1. Sc₄AgZn₂In (R3̄m): AM05 DOS within ~0.4 eV of EF 0.874 states/eV per atom
2. KGaPo₂ (I4/mcm), Ga-site Ge, site fraction 1/8: PBEsol (remark: doubtful) M_tot per cell 0.426 μB, largest on-site spin moment 0.038 μB
3. ordered CaZn₀.₇₅Cd₀.₂₅ (Fmmm): WC calculated Eg 0.0 eV
4. perovskite CaHfO₃: r²SCAN+D3(BJ)-ATM calculated largest energy gap near the Fermi level 5.042 eV, calculated energy gap between occupied and unoccupied states 5.042 eV
5. Mg2HgZnS4 (I-42m), (100) surface, 11.3 Å film: HSE06 calculated minimum direct band gap 3.008 eV
6. Ir₆Al₂B (Fm3̄m), (111) slab, 13.6 Å thick: vdW-DF-cx vacuum work function 5.1 eV
7. Ca₂CuO₃ (Immm), O-site H (next to 1 Cu), 16.7% H-doped: PBEsol (remark: doubtful: the average over energy may be far from the value at the Fermi level itself, and can even change the other way) DOS within ~0.4 eV of EF 0.238 states/eV per atom
8. FeCoPd₄Ni₁₀ (C2/m): EAM (force field) Hill shear modulus 40.69 GPa, E_Hill 112.5 GPa, highest zone-center phonon frequency of the computed cell 300.8 1/cm, excess enthalpy over a mechanical mixture of Immm CoPd₂Ni₅ and Immm FePd₂Ni₅ -0.394 meV per atom, νH 0.382, polycrystalline longitudinal sound velocity 4.738 km/s
9. WHfTe₃S (Cm): rVV10 bulk modulus K 38 GPa
10. Sc3Ru2IrAl3 (P-62m), (10-10) surface, 11.7 Å film: HSE06 DOS within ~0.2 eV of EF 0.290 states/eV per atom
11. ScHf₂Zr₄Ti (P4/mmm), neutral Ti on the Sc site, 32-site supercell: PBEsol DOS within ~0.4 eV of EF 1.450 states/eV per atom
12. ZrNbMn₂ (Fm3̄m), (110) slab, 8.7 Å thick: PBEsol DOS within ~0.2 eV of EF 0.981 states/eV per atom, electron spin polarization in an energy window around EF -43.86 %, largest on-site spin moment 1.888 μB
13. BaInSnH (P3m1): PBEsol mean atomic volume 25 A^3/atom
14. FeCo₃Ni₂ (C2/m), (110) slab, 9.6 Å thick: PET-OMat-S (machine-learned potential) surface energy γ 2.4 J/m²
15. Ir₈In (I4/mmm): HSE06 (remark: doubtful: it includes the strain energy of another functional's geometry) heat of formation 0.1 eV per atom
16. SrAg₂TeS (Cmcm): LDA (remark: doubtful: it includes the strain energy of another functional's geometry) excess enthalpy over a mechanical mixture of I4/mmm SrAg₂Te₂ and I4/mmm SrAg₂S₂ 4.769 meV per atom
17. ordered Mg₀.₅Cd₀.₅S₀.₇₅Se₀.₂₅ (Cm), (010) slab, 6.2 Å thick: PET-OMat-S (machine-learned potential) surface energy γ 0.4 J/m²
18. Y₂ScTe₂ (P4/mbm): MACE-MPA-0 (machine-learned potential) mean atomic volume 27 A^3/atom
19. Cs₂HgClBr₃ (Immm), (100) slab, 10.9 Å thick: PET-OMAD-S+D3(BJ) (machine-learned potential) surface energy γ 0.3 J/m²
20. Ca₃PtZn₈ (R3̄m): vdW-DF-cx DOS within ~0.4 eV of EF 0.414 states/eV per atom
21. MoO₃-II, Mo-site Mg, site fraction 1/8: rVV10 M_tot per cell 2 μB, largest on-site spin moment 0.679 μB
22. Ca5ZnIn4 (P4/mmm), (110) surface, 10.7 Å film: LDA (remark: doubtful: the cells may differ in a second way, such as a distortion that only some of them made, so their differences needn't come from the stated change) DOS within ~0.2 eV of EF 0.566 states/eV per atom
23. Zr₄TiIn₃ (I4/mmm), (100) slab, 8.7 Å thick: r²SCAN surface energy γ 1.5 J/m²
24. TiNb₃ (P4/mmm): r²SCAN DOS within ~0.4 eV of EF 1.495 states/eV per atom